Simulation summary

Task: estimate the DFT (r2SCAN) result for Rh3Li (Imm2, no. 44) (remark: not checked against measurements).
Answer: SF,open/SF,total 78 %, closed hole pockets, proportion of FS area 17 % and fraction of the total Fermi surface area in closed electron pockets 5 %